Task: estimate the r2SCAN meta-GGA result for a Sc–vacancy defect pair (Sc_B–V_B) in cubic boron nitride (minimum-energy geometry along the jump path) (remark: not checked against measurements).
Answer: lowest of the three principal elastic dipole components, charge -3, Fermi level pinned to the VBM (positive = lattice dilation) 19.7 eV, intermediate principal component of the defect elastic dipole in charge state -3, Fermi energy at the valence-band maximum, positive for a defect that expands the host 44.1 eV and highest principal component of the elastic dipole tensor, P_max (charge state -3, Fermi level at the valence band maximum, positive for expansion of the host) 53.7 eV